Computed values

Formula; Symmetry; Theory; Result
SnSrGeO5(1 0 0) slab; C2/c; r2SCAN+rVV10; "semilocal electron affinity 3.78 eV; semilocal ionisation energy 7.11 eV"
GaMg2AgTe4(1 0 2) slab; I-42m; the study of adsorption in HSE06+D4 (starting from r2SCAN+rVV10's structures); "adsorption energy of O by HSE06+D4 0.91 eV; adsorption energy of S by HSE06+D4 0.02 eV; adsorption energy of O less that of S by HSE06+D4 0.887 eV"
Zr4HfC4; I4/m; DFT-r2SCAN; bulk modulus 191 GPa
NiMn3Zr2(10-11) slab; R-3m; DFT-r2SCAN; "adsorption energy of O by r2SCAN -2.51 eV; adsorption energy of C by r2SCAN 1.44 eV; adsorption energy of C less that of O by r2SCAN 3.94 eV"